ZrSn3S5BrTe2 (space group Cm), far pair by HSE12 (remark: doubtful: it includes the strain energy of another functional's geometry) -> interaction energy of the pair (negative for attraction) -0.168 eV
tetragonal Ca4Ga8Sn3Ge (space group I4/mmm) by PET-MAD-S 1.6 (machine-learned potential) -> shear modulus (Hill average) 25.73 GPa, Young's modulus (Hill average) 64.33 GPa, highest zone-centre vibration of the computed cell 217.8 cm⁻¹, energy of mixing from CaGa2Sn and CaGa2Ge in the P4/mmm structure -0.392 meV/atom, Poisson's ratio (Hill average) 0.250, longitudinal speed of sound in a polycrystal 3.756 km/s